First-principles data

Within r2SCAN+U+rVV10, monoclinic WP5O15 (No. 11) is found to have a minimum P–O interatomic distance of 1.44 Å and a minimum W–O interatomic distance of 1.86 Å.
LiY3Tl4 (R-3m) was studied in r²SCAN, where its minimum Y–Tl interatomic distance equals 3.12 Å and its minimum Li–Tl interatomic distance equals 3.19 Å.
CsKU2O7 (P4/mmm) was studied in r²SCAN, where its minimum U–O interatomic distance equals 1.87 Å, its minimum K–O interatomic distance equals 2.92 Å and its minimum Cs–O interatomic distance equals 3.35 Å.
Within r²SCAN, monoclinic Y3Pt4In7 (No. 12) is found to have a minimum Pt–In interatomic distance of 2.66 Å and a minimum Y–Pt interatomic distance of 3.11 Å.
Within r2SCAN+rVV10, Sn4OS3 (Pmn21) is found to have a minimum Sn–O interatomic distance of 2.09 Å and a minimum Sn–S interatomic distance of 2.55 Å.
rhombohedral Y2SiCl2 (No. 166) was studied in r2SCAN+rVV10, where its minimum Y–Cl interatomic distance equals 2.81 Å and its minimum Y–Si interatomic distance equals 2.84 Å.
ScCu6Au6 (Immm) was studied in r²SCAN, where its Cu–Cu nearest-neighbor distance equals 2.53 Å, its minimum Cu–Au interatomic distance equals 2.64 Å and its minimum Sc–Au interatomic distance equals 2.94 Å.
Within r2SCAN+rVV10, monoclinic Rb4SnO3 (No. 9) is found to have a minimum Sn–O interatomic distance of 2.03 Å and a minimum Rb–O interatomic distance of 2.72 Å.